crystal & symmetry & system & functional & remark & result \\
\hline
CoRu$_2$Cu & P4/mmm & - & DFT (LDA) & - & near-Fermi-level density of states (DOS, window half-width ≈ 0.2 eV) 1.307 states/eV per atom; avg. Fermi velocity v$_F$ 3.076 10⁵ m/s; spin polarization near E$_F$ -12.14 %; maximum local spin moment 0.677 Bohr magnetons \\
Co$_7$Al$_2$ & P$\bar{3}$m1 & - & BEEF-vdW & - & near-Fermi-level density of states (DOS, window half-width ≈ 0.2 eV) 1.217 states/eV per atom; spin polarization near E$_F$ -73.13 %; maximum local spin moment 1.662 Bohr magnetons \\
Ti3TaIn2C2 & P3m1 & - & DFT-r2SCAN & - & near-Fermi-level density of states (DOS, window half-width ≈ 0.2 eV) 0.353 states/eV per atom; Voigt–Reuss–Hill shear modulus 107.5 GPa; VRH Young's modulus 260.5 GPa; C11 308.0 GPa; C12 71.95 GPa; C13 82.70 GPa \\
Mg$_3$Y$_2$Co$_2$ & C2/m & - & BEEF-vdW & - & near-Fermi-level density of states (DOS, window half-width ≈ 0.2 eV) 0.764 states/eV per atom \\
Hf$_4$CrC$_2$N$_3$ & I4mm & - & DFT-HSE06 & not the ground state & near-Fermi-level density of states (DOS, window half-width ≈ 0.2 eV) 0.169 states/eV per atom; spin polarization near E$_F$ -3.94 %; maximum local spin moment 2.617 Bohr magnetons \\
PdZrF$_6$ & R$\bar{3}$ & at 1.5 GPa & PBEsol+SOC & - & near-Fermi-level density of states (DOS, window half-width ≈ 0.2 eV) 1.066 states/eV per atom \\
Sc$_4$FePd & P4/mmm & - & DFT (LDA) & - & near-Fermi-level density of states (DOS, window half-width ≈ 0.2 eV) 0.916 states/eV per atom \\
PrCuAl$_3$ & I4mm & on the lattice of PrAgAl3 & DFT-PBEsol & - & near-Fermi-level density of states (DOS, window half-width ≈ 0.2 eV) 1.830 states/eV per atom; spin polarization near E$_F$ 80.37 %; maximum local spin moment 2.100 Bohr magnetons \\
D022 NbPd3 & I4/mmm & - & mBEEF & - & near-Fermi-level density of states (DOS, window half-width ≈ 0.2 eV) 0.434 states/eV per atom; avg. Fermi velocity v$_F$ 4.792 10⁵ m/s \\
TiPtSe$_2$Te$_2$ & P3m1 & +3% uniaxial strain along [1-100], other dimensions held & rev-vdW-DF2 & - & near-Fermi-level density of states (DOS, window half-width ≈ 0.2 eV) 0.505 states/eV per atom; E$_{strain}$ 6.970 meV/atom; stress along the uniaxial loading direction (positive for tension) 3.020 GPa \\
W$_3$CP & Cmcm & - & DFT-PBEsol & - & near-Fermi-level density of states (DOS, window half-width ≈ 0.2 eV) 0.573 states/eV per atom \\
Mg$_2$LaInSi & I4mm & - & DFT-PBEsol & - & near-Fermi-level density of states (DOS, window half-width ≈ 0.2 eV) 0.563 states/eV per atom \\
HfPd8 & I4/mmm & +3% uniaxial strain along [001] & DFT-HSE06 & - & near-Fermi-level density of states (DOS, window half-width ≈ 0.2 eV) 0.620 states/eV per atom; E$_{strain}$ 2.612 meV/atom; stress along the uniaxial loading direction (positive for tension) 2.079 GPa \\
LuRuZn$_4$ & F$\bar{4}$3m & - & DFT (LDA) & - & near-Fermi-level density of states (DOS, window half-width ≈ 0.2 eV) 0.635 states/eV per atom \\
NbCoSe2 & P-4m2 & +3.6% biaxial strain in the (001) plane, other dimensions held & rVV10 & - & near-Fermi-level density of states (DOS, window half-width ≈ 0.2 eV) 0.831 states/eV per atom; avg. Fermi velocity v$_F$ 1.560 10⁵ m/s; spin polarization near E$_F$ -4.11 %; maximum local spin moment 0.884 Bohr magnetons; K$_{MCA}$ (> 0 for an easy axis) -0.289 MJ/m³; orbital moment of the most magnetic element 0.037 Bohr magnetons \\
PdCoNiSi6 & Imm2 & - & DFT-PBEsol & - & near-Fermi-level density of states (DOS, window half-width ≈ 0.2 eV) 0.170 states/eV per atom \\
MnFe$_3$ & P2/m & - & DFT-r2SCAN & - & near-Fermi-level density of states (DOS, window half-width ≈ 0.2 eV) 0.657 states/eV per atom; avg. Fermi velocity v$_F$ 3.410 10⁵ m/s; spin polarization near E$_F$ 41.07 %; maximum local spin moment 2.405 Bohr magnetons \\
Mn4Co5 & I4/mmm & - & DFT-r2SCAN & - & near-Fermi-level density of states (DOS, window half-width ≈ 0.2 eV) 0.433 states/eV per atom; spin polarization near E$_F$ -22.63 %; Voigt–Reuss–Hill shear modulus 94.76 GPa; VRH Young's modulus 234.0 GPa; C11 217.5 GPa; C12 109.8 GPa \\
B$_2$AsN & R3m & - & BEEF-vdW & - & near-Fermi-level density of states (DOS, window half-width ≈ 0.2 eV) 0.045 states/eV per atom \\
Ti$_3$ZrO & Pm$\bar{3}$m & - & DFT (LDA) & - & near-Fermi-level density of states (DOS, window half-width ≈ 0.2 eV) 0.836 states/eV per atom; Voigt–Reuss–Hill shear modulus 68.50 GPa; VRH Young's modulus 180.1 GPa; C11 229.6 GPa; C12 128.2 GPa; C44 83.85 GPa \\
Ti$_2$Ru$_7$ & Fmmm & on the lattice of Ti2Al7 & DFT-HSE06 & - & near-Fermi-level density of states (DOS, window half-width ≈ 0.2 eV) 1.067 states/eV per atom \\
NdAuAl & P$\bar{6}$2m & - & DFT-r2SCAN & doubtful & near-Fermi-level density of states (DOS, window half-width ≈ 0.2 eV) 1.115 states/eV per atom \\
In$_2$AlF$_6$ & C2/m & - & DFT-PBEsol & - & near-Fermi-level density of states (DOS, window half-width ≈ 0.2 eV) 0.059 states/eV per atom; Voigt–Reuss–Hill shear modulus 26.61 GPa; VRH Young's modulus 68.32 GPa; Poisson's ratio from the Hill-averaged bulk and shear moduli 0.284; polycrystalline longitudinal sound velocity 4.246 km/s; transverse sound velocity v$_t$ of the polycrystalline aggregate 2.333 km/s \\
Fe2UGe2 & I4/mmm, #139 & - & DFT (LDA) & - & near-Fermi-level density of states (DOS, window half-width ≈ 0.2 eV) 1.243 states/eV per atom; spin polarization near E$_F$ 29.09 %; maximum local spin moment 0.735 Bohr magnetons \\
HfIrSi & P$\bar{6}$2m & on the lattice of TiIrSi & DFT-PBEsol & - & near-Fermi-level density of states (DOS, window half-width ≈ 0.2 eV) 0.459 states/eV per atom \\
Fe$_3$Pt$_2$Ni & C2/m & - & DFT-PBEsol & - & near-Fermi-level density of states (DOS, window half-width ≈ 0.2 eV) 0.689 states/eV per atom; spin polarization near E$_F$ -47.64 %; maximum local spin moment 2.821 Bohr magnetons \\
A15 V$_3$Au & - & +0.75% biaxial strain in the (111) plane & AM05 & - & near-Fermi-level density of states (DOS, window half-width ≈ 0.2 eV) 1.804 states/eV per atom \\
Ge$_3$Si$_2$C & Cm & +2% biaxial strain in the (001) plane & optB86b-vdW & - & near-Fermi-level density of states (DOS, window half-width ≈ 0.2 eV) 0.076 states/eV per atom \\
PdIr$_3$GeSi$_3$ & R3 & - & DFT-PBEsol & - & near-Fermi-level density of states (DOS, window half-width ≈ 0.2 eV) 0.322 states/eV per atom \\
Ni$_2$CuIn$_5$ & Imm2 & at 4 GPa & WC & - & near-Fermi-level density of states (DOS, window half-width ≈ 0.2 eV) 0.432 states/eV per atom \\
rutile niobium dioxide & - & - & EV93 & - & near-Fermi-level density of states (DOS, window half-width ≈ 0.2 eV) 0.499 states/eV per atom \\
ZrIrCo & Imma & -0.5% biaxial strain in the (010) plane & DFT-PBEsol & - & near-Fermi-level density of states (DOS, window half-width ≈ 0.2 eV) 1.113 states/eV per atom; E$_{strain}$ 1.102 meV/atom; mean in-plane stress (negative in compression) -2.323 GPa \\